First-principles data

Formula	System	Functional	Remark	Result
O2* → 2 O* on C2H5-precovered Ru(0001) (2.9 C2H5/nm²)	simulation cell of 1.02 nm² in the surface plane	harmonic transition-state theory on r2SCAN+rVV10//rev-vdW-DF2	the same calculation in rev-vdW-DF2 missed its lab check on clean surfaces' barriers; the layer rearranges into a higher form than its reference, and a lower one may exist; the search may have missed a lower arrangement of the layer; any barrier to entering the layer is left out; no saddle, as the path falls straight to the products	log10(sr) at 300 °C, with sr the reactive sticking coefficient without blocking by the layer 0.0
surface step SiH3OC(CH3)(CHC(CH3)(O))* → SiH2OC(CH3)(CHC(CH3)(O))* + H* on the Rh(111) surface	-	harmonic transition-state theory on r2SCAN+rVV10//rev-vdW-DF2	the same calculation in rev-vdW-DF2 missed its lab check on barriers; the path may rise further; the barrier may be far too high, as the path may not begin at the reactant's lowest pose; it probably has a faster way to split; only an estimate, as no saddle converged; the slab's lower magnetic state isn't used; a reactant or product has no intact minimum; further bonds break past the saddle	log10 of the reaction probability per gas-surface collision at 300 °C 0.0
splitting of surface-bound SiHCl3 into adsorbed SiCl3 and one hydrogen adatom on the silicon-terminated (111) face of CoSi2 precovered with 9.0 chlorine atoms per square nanometer	simulation cell of 1.12 nm² in the surface plane	harmonic transition-state theory on rev-vdW-DF2	this method missed its lab check on clean surfaces' barriers; the barrier may be too high, as the path starts above the reactants' lowest state; the surface itself rearranges; the layer rearranges into a higher form than its reference, and a lower one may exist; may include a further rebuilding of the surface; may be too fast, as any rise to the separated fragments isn't counted	log10(sr) at 300 °C, with sr the reactive sticking coefficient without blocking by the layer -25.3
reaction Cu(hfac)2* → Cu(CF3C(O)CC(CF3)O)(hfac)* + H* on Al-terminated θ-CuAl2(001) precovered with 15.9 Al per nm²	1.83 nm² cell, hfac: hexafluoroacetylacetonate	harmonic transition-state theory on r2SCAN+rVV10//rev-vdW-DF2	the same calculation in rev-vdW-DF2 missed its lab check on clean surfaces' barriers; only an estimate, as no saddle converged; may be too fast, as any rise to the separated fragments isn't counted	log10 of the reaction probability per gas-surface collision at 300 °C 0.0
Si2H6* dissociation to SiH3SiH2* + H* on O/Mo(110) with 8.0 O atoms/nm²	simulation cell of 1.12 nm² in the surface plane	harmonic transition-state theory on optB88-vdW//rev-vdW-DF2	the same calculation in rev-vdW-DF2 missed its lab check on clean surfaces' barriers; the layer rearranges into a higher form than its reference, and a lower one may exist	log10(sr) at 300 °C, with sr the reactive sticking coefficient without blocking by the layer 0.0
dissociation of adsorbed N2 into 2 adsorbed N atoms on Ir(211) at a F precoverage of 11.0 nm⁻²	simulation cell of 1.09 nm² in the surface plane	harmonic transition-state theory on RPBE//rev-vdW-DF2	the barrier may be too high, as the path starts above the reactants' lowest state; the layer rearranges into a higher form than its reference, and a lower one may exist	log10(sr) at 300 °C, with sr the reactive sticking coefficient without blocking by the layer -32.6
hydrogen transfer to the surface (Si3H8* → SiH3SiHSiH3* + H*) on Si-terminated C54-TiSi2(111) with an initial Cl adatom density of 10.3 nm⁻²	simulation cell of 1.36 nm² in the surface plane	harmonic transition-state theory on optB88-vdW//rev-vdW-DF2	the same calculation in rev-vdW-DF2 missed its lab check on clean surfaces' barriers; the layer has a lower arrangement that the search missed; the surface itself rearranges; counts from the reactant's rearranged layer; the top may be too high, as its layer is in a higher form than the reactant's; may include a further rebuilding of the surface	log10(sr) at 300 °C, with sr the reactive sticking coefficient without blocking by the layer -18.6
the reaction SiH2I2* → SiHI2* + H* on Cu(111)	-	harmonic transition-state theory on RPBE//rev-vdW-DF2	the barrier may be far too high, as the path may not begin at the reactant's lowest pose; it probably has a faster way to split; only an estimate, as no saddle converged; a reactant or product has no intact minimum	log10 of the reaction probability per gas-surface collision at 300 °C -3.0
MoO2Cl2* dissociation to MoOCl2* + O* over O-precovered (7.3 nm⁻²), Si-terminated tetragonal MoSi2(112)	simulation cell of 1.24 nm² in the surface plane	harmonic transition-state theory on optB88-vdW//rev-vdW-DF2	the same calculation in rev-vdW-DF2 missed its lab check on clean surfaces' barriers; the layer has a lower arrangement that the search missed; the surface itself rearranges; may include a further rebuilding of the surface; only an estimate, as no saddle converged; may be too fast, as any rise to the separated fragments isn't counted	log10(sr) at 300 °C, with sr the reactive sticking coefficient without blocking by the layer 0.0
*W(CH3)6 → *W(CH2)(CH3)5 + *H over W(110)	-	harmonic transition-state theory on RPBE//rev-vdW-DF2	a reactant or product has no intact minimum	log10 of the reaction probability per gas-surface collision at 300 °C -10.9
CoH(PF3)4* dissociation to Co(PF3)4* and H* on the Al/Co-terminated CoAl(110) surface at a preadsorbed PF3 coverage of 1.9 nm⁻²	simulation cell of 1.6 nm² in the surface plane	harmonic transition-state theory on RPBE//rev-vdW-DF2	the program warned about an electronic state; may be too fast, as any rise to the separated fragments isn't counted	log10(sr) at 300 °C, with sr the reactive sticking coefficient without blocking by the layer -14.3